Calculated properties

| compound | system | functional | remark | initial-state O 1s core-level binding energy shift relative to the O average in the defect-free film [eV] | O 1s binding energy shift in the initial-state approximation, relative to the same atom without the defect [eV] |
|---|---|---|---|---|---|
| InGaZnO$_4$ in the amorphous state | O atom (bonded to 1 In, 1 Ga and 2 Zn; 3.53 Å from the defect) at an O vacancy holding one H (charge +1; as H on metal; the missing O was bonded to 1 In, 1 Ga and 1 Zn; nearest metals Ga at 2.0 Å, Zn at 2.0 Å, In at 2.5 Å, Zn at 3.2 Å and In at 3.4 Å) | r²SCAN | not checked against measurements; a learned potential made the glass; without the cell's charged background, about 0.2 eV higher per unit of positive charge; with the core hole its sign may differ | 0.37 | 0.28 |